- NbVLi2O6 in R3: PET-MAD-S 1.6 (machine-learned potential) lowest optical phonon at the zone centre (negative if imaginary) 172.5 cm⁻¹
- ordered ZnSe0.5Te0.5 in P3m1, (11-20) in-plane biaxial strain of -1.5%, no out-of-plane cell relaxation: PBE+D3 lowest optical phonon at the zone centre (negative if imaginary) 43.86 cm⁻¹
- wurtzite Si0.5Ge0.5 in P63mc, uniaxial strain ∥ [1-100]: -2.25%: PBEsol lowest optical phonon at the zone centre (negative if imaginary) 66.65 cm⁻¹
- α-quartz SiO2 in P3221, -1% biaxial strain in the (0001) plane: PET-OMAD-S+D3(BJ) (machine-learned potential) lowest optical phonon at the zone centre (negative if imaginary) 132.0 cm⁻¹
- Ca4CI4 in I4/mmm: PET-MAD-S 1.6+D3(BJ) (machine-learned potential) lowest optical phonon at the zone centre (negative if imaginary) 61.93 cm⁻¹
- Pd3Au5 in P4mm: EAM (force field) lowest optical phonon at the zone centre (negative if imaginary) 34.96 cm⁻¹
- AgAl7 in P-6m2: PET-OMat-S (machine-learned potential) lowest optical phonon at the zone centre (negative if imaginary) 12.60 cm⁻¹
- Al5P2As2Sb in R3m: SevenNet-0 (machine-learned potential) lowest optical phonon at the zone centre (negative if imaginary) 47.21 cm⁻¹
- AlCu2Ti in P4/mmm: RPBE lowest optical phonon at the zone centre (negative if imaginary) 118.2 cm⁻¹
- ordered Mg0.5Cd0.5Te in P3m1: PBEsol lowest optical phonon at the zone centre (negative if imaginary) 31.36 cm⁻¹
- VFeB in P-62m: MACE-MPA-0 (machine-learned potential) lowest optical phonon at the zone centre (negative if imaginary) 136.5 cm⁻¹
- HfWO4 in P21/c: PET-MAD-S 1.6 (machine-learned potential) lowest optical phonon at the zone centre (negative if imaginary) -73.74 cm⁻¹